Simulation summary

Formula	Symmetry	Case	Functional	Remark	Result
Ge2Si7C	Imm2	+1.5% shear strain between [010] and [100]	vdW-DF2	-	energy relative to the unstrained structure 0.716 meV/atom; shearing stress (τ) 0.770 GPa
TiAuAl	P63/mmc	-0.75% isotropic strain within the (10-10) plane	PET-OMat-S (machine-learned potential)	-	energy relative to the unstrained structure 1.322 meV/atom; mean biaxial stress (tension positive) -1.726 GPa
ordered Hg0.5Zn0.5Se	Cm	ε = +1.5% along [11-20], all other strain components zero	PBEsol	-	energy relative to the unstrained structure 1.349 meV/atom; uniaxial stress σ (positive in tension) 1.223 GPa
In3Ga3PAs5	R3	ε = +1% along [0001], all other strain components zero	MACE-MPA-0 (machine-learned potential)	-	energy relative to the unstrained structure 0.946 meV/atom; uniaxial stress σ (positive in tension) 1.145 GPa
Ti4O5	I4/m	-1% biaxial strain in the (001) plane	SevenNet-0 (machine-learned potential)	-	energy relative to the unstrained structure 1.914 meV/atom; mean biaxial stress (tension positive) -2.911 GPa
Ni2AgCu5	C2/m	+1% isotropic strain within the (010) plane	PET-OMat-S (machine-learned potential)	-	energy relative to the unstrained structure 1.860 meV/atom; mean biaxial stress (tension positive) 2.408 GPa
Ba2ZrS2Te2	I4/mmm	-1.5% uniaxial deformation along [001]	PBEsol	-	energy relative to the unstrained structure 1.875 meV/atom; uniaxial stress σ (positive in tension) -1.294 GPa
Ti3VB4	Cm	+1.5% uniaxial deformation along [100]	SevenNet-l3i5 (machine-learned potential)	-	energy relative to the unstrained structure 1.832 meV/atom; uniaxial stress σ (positive in tension) 3.851 GPa
In4Ga2AlAs7	C2	-0.8% isotropic strain within the (001) plane	r²SCAN	-	energy relative to the unstrained structure 1.237 meV/atom; mean biaxial stress (tension positive) -0.931 GPa
NiCo4Ge2	R-3m	-0.75% biaxial strain in the (0001) plane	r²SCAN	doubtful	energy relative to the unstrained structure 1.738 meV/atom; mean biaxial stress (tension positive) -3.120 GPa
Hf3ZrO8	Amm2	+1% biaxial strain in the (001) plane	r²SCAN	-	energy relative to the unstrained structure 4.114 meV/atom; mean biaxial stress (tension positive) 5.836 GPa
Cs3RhF6	C2/m	+1% uniaxial strain along [010]	PBEsol	-	energy relative to the unstrained structure 0.028 meV/atom; uniaxial stress σ (positive in tension) 0.207 GPa
monoclinic Nb12WO33	-	-0.5% isotropic strain within the (100) plane	PBEsol	-	energy relative to the unstrained structure 0.729 meV/atom; mean biaxial stress (tension positive) -1.272 GPa
Ni3PdPt4Pb4	I4mm	biaxially strained by +3% in the (100) plane, cell otherwise fixed	PET-OMat-S (machine-learned potential)	-	energy relative to the unstrained structure 19.68 meV/atom; mean biaxial stress (tension positive) 5.176 GPa
ordered Si0.125Ge0.875	P-4m2	-1.5% uniaxial deformation along [001]	AM05	-	energy relative to the unstrained structure 1.529 meV/atom; uniaxial stress σ (positive in tension) -1.405 GPa
ordered GeTe0.5Se0.5	P4/mmm	-1% uniaxial deformation along [110]	r2SCAN+rVV10	-	energy relative to the unstrained structure 1.481 meV/atom; uniaxial stress σ (positive in tension) -1.878 GPa
ordered WSi1.5Ge0.5	Amm2	ε = +2.4% along [100], all other strain components zero	PET-OMAD-S (machine-learned potential)	-	energy relative to the unstrained structure 10.05 meV/atom; uniaxial stress σ (positive in tension) 9.469 GPa
Cs2UO2Cl4	C2/m	biaxially strained by +4.5% in the (010) plane, cell otherwise fixed	r²SCAN	-	energy relative to the unstrained structure 10.74 meV/atom; mean biaxial stress (tension positive) 1.112 GPa
Sn3Pb3STe5	Cm	-2.4% biaxial strain in the (001) plane, other dimensions held	PBEsol	doubtful: two programs disagree under PBEsol	energy relative to the unstrained structure 14.64 meV/atom
Cs2TlCl5	I4mm	+1.5% uniaxial strain along [110], other dimensions held	PET-OMat-S (machine-learned potential)	-	energy relative to the unstrained structure 0.252 meV/atom; uniaxial stress σ (positive in tension) 0.134 GPa
CoFeBi2O8	Cmmm	+0.75% isotropic strain within the (100) plane	MACE-MPA-0 (machine-learned potential)	-	energy relative to the unstrained structure 1.209 meV/atom; mean biaxial stress (tension positive) 2.051 GPa
Ca2H3Br	P-3m1	-0.8% uniaxial deformation along [0001]	r²SCAN	-	energy relative to the unstrained structure 0.305 meV/atom; uniaxial stress σ (positive in tension) -0.676 GPa
SrAuAs	P-6m2	+0.8% isotropic strain within the (0001) plane	r²SCAN	-	energy relative to the unstrained structure 1.802 meV/atom; mean biaxial stress (tension positive) 1.496 GPa
ScFe5	P6/mmm	+3% shear, axes [1-100] and [11-20]	MACE-MPA-0 (machine-learned potential)	-	energy relative to the unstrained structure 2.909 meV/atom; shearing stress (τ) 2.287 GPa
Ba2TlSbO6	Fm-3m	biaxially strained by -4.5% in the (001) plane, cell otherwise fixed	r²SCAN	-	energy relative to the unstrained structure 73.70 meV/atom; mean biaxial stress (tension positive) -19.72 GPa
Ta2Co	I4/mcm	+3% uniaxial strain along [110], other dimensions held	EAM (force field)	-	energy relative to the unstrained structure 12.33 meV/atom; uniaxial stress σ (positive in tension) 8.279 GPa
In4GaAlAs6	Cm	+0.8% isotropic strain within the (001) plane	r²SCAN	-	energy relative to the unstrained structure 1.320 meV/atom; mean biaxial stress (tension positive) 1.017 GPa
TiTa2Ge6	C222	+2.4% uniaxial deformation along [001]	BEEF-vdW	doubtful	energy relative to the unstrained structure 8.765 meV/atom
TiAu4	I4/m	-1.5% uniaxial deformation along [110]	SevenNet-0 (machine-learned potential)	-	energy relative to the unstrained structure 0.397 meV/atom; uniaxial stress σ (positive in tension) -0.487 GPa
MgZnSSe	R3m	-1% biaxial strain in the (10-10) plane	CHGNet 0.3.0+D3(BJ) (machine-learned potential)	-	energy relative to the unstrained structure 0.645 meV/atom; mean biaxial stress (tension positive) -0.466 GPa
ordered Hf0.25Ti0.75Se2	C2/m	-0.75% isotropic strain within the (001) plane	PET-MAD-S 1.6 (machine-learned potential)	-	energy relative to the unstrained structure 0.664 meV/atom; mean biaxial stress (tension positive) -0.649 GPa
MnPt6In	P4/mmm	+3.6% shear, axes [110] and [001]	PET-OMat-S (machine-learned potential)	-	energy relative to the unstrained structure 4.526 meV/atom; shearing stress (τ) 2.560 GPa